Simulation summary

| Compound | Space group | Case | Method | Remark | Increase in inverse thermal conductivity at 300 K [m K/kW] |
|---|---|---|---|---|---|
| indium gallium zinc oxide (ZnInGaO$_4$) | R3m, No. 160 | P$_\text{In}$, orientationally averaged, ordered configuration, 1×10²⁰ cm⁻³ defects in the +2 charge state, without scattering by free carriers | HSE06 (partly with r2SCAN force constants) + T-matrix and Boltzmann transport | the same calculation in r2SCAN missed its lab check on dopants that give free carriers; the defect's scattering is probably a little low; the real, disordered material conducts heat much less well; probably a little high, from the phonon mesh | 13 |